Simulation summary

When tetragonal ScRhAu₂ [No. 119] is calculated with r2SCAN, the absorptive part ε2 of the interband dielectric function averaged from 800 to 2500 nm is 19.